Calculated properties

Formula & Symmetry & Case & Method & Result \\
\hline
ScZrSe$_{3}$ & No. 188 & - & HSE06 & volume 24.1 Å³/atom \\
BaNiGe & - & (001) thin film, about 8 Å thick (on the ordered crystal's own axes) & HISS & work function 4.10 eV \\